Calculated properties

1. Rb2ZnGe (Cmcm, #63), neutral interstitial Rb (Rb_i), 32-atom cell: N12 (remark: doubtful) total spin magnetic moment of the cell 0.248 Bohr magnetons, largest single-site spin moment (m_max) 0.006 Bohr magnetons
2. TaFe2Sn (Fm-3m, #225), neutral Sn-site vacancy (V_Sn), 32-atom cell, from the pure elements: PET-OMat-S (machine-learned potential) (remark: not the ground state) defect formation enthalpy ΔH_f 2.33 eV
3. Mg3Cd3S4Te2 (Pm, #6), neutral S-site vacancy (V_S) (next to 3 Cd and 1 Mg), 24-atom cell: HSE06 computed max. energy gap near E_F 1.365 eV, computed HOMO-LUMO energy gap ΔE_HL 1.365 eV
4. Y5Sc3C2N2S4 (Cm, #8): LDA (remark: doubtful: it includes the strain energy of another functional's geometry) energy of mixing ΔE_mix (reference states: Y4CNS2 and Sc4CNS2, both in space group P2/m) 34.58 meV atom⁻¹
5. Hf8C3N2 (C2/m, #12), S atom occupying a C lattice site (S_C) (site 2 of 2), 1 in 6: r²SCAN substitution energy 0.71 eV
6. CaRuP(100) (P4/nmm, #129), 12.1 Å film: LDA work function 3.26 eV
7. CoNi2Au3Sn6(100) (C2/m, #12), 19.0 Å film: PBEsol surface energy 1.24 J/m2
8. AgSeO3 (P-1, #2), two-dimensional (2D) nanosheet, 1 layer: rev-vdW-DF2 IP 6.79 eV
9. Mn3Fe6Pt2Pd (Pmm2, #25), Au atom occupying a Pt lattice site (Au_Pt) (next to 6 Fe, 6 Mn, 1 Pd and 1 Pt), 1 in 4: r²SCAN (remark: doubtful: the cells may differ in a second way, such as a distortion that only some of them made, so their differences needn't come from the stated change) substitution energy 0.78 eV
10. PtSSe (Cm, #8), two-dimensional (2D) nanosheet, 1 layer: rVV10 (remark: doubtful) IP 5.84 eV
11. Ti2MoAl3, slab model of the (100) surface, about 8 Å thick (on the ordered crystal's own axes): r²SCAN work function 4.19 eV
12. BaSrSi(110) (F-43m, #216), 10.9 Å film: N12-SX IP 2.53 eV
13. BaGaGeH (P3m1, #156), neutral H-site vacancy (V_H), 36-atom cell: r²SCAN computed HOMO-LUMO energy gap ΔE_HL 0.000 eV
14. PtCuZn3(001) (C2/c, #15), 4.3 Å film: HISS (remark: doubtful) D(E) averaged from about 0.2 eV below to about 0.2 eV above E_F 0.289 states/eV per atom
15. ScZrZn2 (P4/mmm), neutral Sc-on-Zn antisite, 32-atom cell, from the pure elements: r²SCAN defect formation enthalpy ΔH_f 1.60 eV
16. MgAs2 (I4122), Be substituting for Mg, 1 in 16: MACE-MPA-0 (machine-learned potential) substitution energy 1.19 eV
17. CsNa2H2F (Immm, #71): PET-MAD-S 1.6 (machine-learned potential) (remark: doubtful: it relaxed to a cell whose proportions differ from the given one's by over 8%) Hill-averaged shear modulus G_H 9.47 GPa, E_Hill 24.82 GPa, VRH Poisson's ratio 0.310, longitudinal sound velocity v_l (polycrystalline) 3.386 km/s, polycrystalline shear wave velocity 1.776 km/s, θ_D from the mean sound velocity 223.9 K
18. B3P2As (P3m1), (11-20) surface, 4.9 Å film: PET-OMat-S (machine-learned potential) surface energy 1.68 J/m2
19. ordered Hg0.5Zn0.5S0.75Se0.25(010) (Cm, #8), 6.0 Å film: HSE06 average nearest-neighbor distance ⟨d_NN⟩ 2.361 Å, slab thickness between the outermost nuclei 4.411 Å, shortest nearest-neighbor distance 2.254 Å
20. CdI2-type hafnium(IV) selenide: r2SCAN+D3(BJ) ΔE_f -1.56 eV/atom
21. CdCl2-type cadmium dibromide, two-dimensional (2D) nanosheet, 2 layers: HSE06@PBE computed direct band gap 4.175 eV; vs measured: bulk CdBr2 (R-3m): band gap 4.47 eV
22. Si11C (P-4m2), neutral Cu interstitial, 48-atom cell: rev-vdW-DF2 D(E) averaged from about 0.4 eV below to about 0.4 eV above E_F 0.117 states/eV per atom
23. Zr4IrPt(101) (P4/mcc, #124), 6.3 Å film: SG4 D(E) averaged from about 0.2 eV below to about 0.2 eV above E_F 1.170 states/eV per atom
24. La2PoTe (P4/mmm, #123): HSEsol cell volume per atom 33.9 Å^3/atom